DFT results

Q: What does r²SCAN-D4/SMD//B3LYP-D4 with 12 explicit outer waters give for the aqueous equilibrium [SiO2(OH)2]²⁻ + C2H5NO2 + H2O ⇌ [Si(C2H4NO2)(OH)5]²⁻ (ligand, in any protonation state: glycinate) (remark: not checked against measurements, and ωB97M-V/SMD's mean absolute error on binding constants is 1.8 log units)?
A: The log10 of the equilibrium constant at 25 °C is -10.7.

Q: What does PBE0-D3(BJ)/SMD//B3LYP-D4 with 12 explicit outer waters give for the aqueous equilibrium [Si(H3SiO4)(OH)3] + H4SiO4 ⇌ [Si(H3SiO4)2(OH)2] + H2O (ligand, in any protonation state: silicate) (remark: not checked against measurements, and ωB97M-V/SMD's mean absolute error on binding constants is 1.8 log units; a structure keeps a stray imaginary mode)?
A: The log10 of the equilibrium constant at 25 °C is 0.6.